DFT results

Pmn21-HfO2 (polar orthorhombic) as a freestanding (010) slab 8 cation layers thick (indexed on a 3.4 × 5.1 × 3.8 Å cell, bare) was studied in HSE06 on r²SCAN+rVV10 geometries (remark: not checked against measurements; it may have no barrier to the lower form; only metastable; the k-mesh can miss a band edge), where its χ (bulk CBM, two-surface average) equals 3.21 eV.
a free-standing (111) film of 5 cation layers cut from monoclinic (P21/c) Hf0.5Zr0.5O2 (Hf and Zr in alternate planes, at -3% biaxial strain, bare) was studied in r²SCAN+rVV10 (remark: not checked against measurements; the k-mesh can miss a band edge), where its depth of the bulk conduction band minimum below the higher of the two surface vacuum levels equals 2.92 eV and its bulk-referenced electron affinity (lower-vacuum-level side) equals 2.89 eV.
an isolated slab with 8 metal-atom layers built from bulk P21/c ZrO2 in the (001) orientation (with 2 × (O replaced by 2 F) on each face per 27 Å² cell) was studied in HSE06 on r²SCAN+rVV10 geometries (remark: not checked against measurements; the k-mesh can miss a band edge), where its χ (bulk CBM, two-surface average) equals 4.96 eV.